Calculated properties

r2SCAN+rVV10 predicts that a neutral H vacancy (V_H) in Cs4HF3 in Pm-3m (32-atom cell, from the pure elements) has a defect formation enthalpy ΔHf of 1.05 eV.

PET-OMat-S (machine-learned potential) gives a neutral interstitial Li atom (Li_i) in Al6PAs3Sb2 in Pm (24-atom cell, from the pure elements) a defect formation enthalpy ΔHf of -0.19 eV.

PET-MAD-S 1.6 (machine-learned potential) predicts that a neutral As-on-Ga antisite (site 4 of 4) in Ga4AlAs5 in Cm (30-atom cell, from the pure elements) has a defect formation enthalpy ΔHf of 2.21 eV.

r2SCAN+rVV10 gives a neutral Si-on-Cu antisite defect (Si_Cu) in Cu2ScSi in Cmcm (32-atom cell, from the pure elements) a defect formation enthalpy ΔHf of -0.21 eV.